Computed values

At the r²SCAN+rVV10 level, PbInCl₃ (Pnma, no. 62) shows a density of 4.74 g/cm³, an energy above competing phases of 54 meV/atom and a cohesive energy of 3.17 eV/atom. According to r²SCAN, ThB₂C₂ (P4/mbm, no. 127) has a density of 8.28 g/cm³, an energy above competing phases of 21 meV/atom, a cohesive energy of 7.16 eV/atom and a states at Fermi level of 0.21 per eV per atom. According to r²SCAN+rVV10, LiI (Fm-3m) has a density of 4.17 g/cm³, an energy above competing phases of -940 meV/atom and a cohesive energy of 2.89 eV/atom. Measurements on it find a density of 4.08 g/cm³ (theoretical density) and a cohesive energy of 536.62 kJ/mol (298.15 K, atomisation enthalpy at 298 K). According to r²SCAN, Ti3Cu4Sn4 (I-42m) has a density of 6.80 g/cm³, an energy above competing phases of 34 meV/atom and a cohesive energy of 4.03 eV/atom.